CdInGaTe2S2 (space group P1) by PBEsol -> bulk modulus 32 GPa
AgRuTiY (space group P4mm) by PBEsol -> bulk modulus 120 GPa
SnMg<sub>2</sub>SiAs<sub>4</sub> (space group I-4) by PBEsol -> bulk modulus 56 GPa
Ni<sub>7</sub>Ru (space group Fm-3m) by HSE06 -> bulk modulus 169 GPa
Ag<sub>2</sub>Tl<sub>2</sub>SeTe (space group P-6m2) by MACE-MPA-0 (machine-learned potential) -> bulk modulus 30 GPa
CrW<sub>5</sub> (space group P4/mmm) by HSE06 -> bulk modulus 322 GPa
Ag2B (space group P63/mmc) by PBEsol -> bulk modulus 128 GPa
Nb<sub>5</sub>Hf<sub>2</sub> (space group R-3m) by PBEsol -> bulk modulus 154 GPa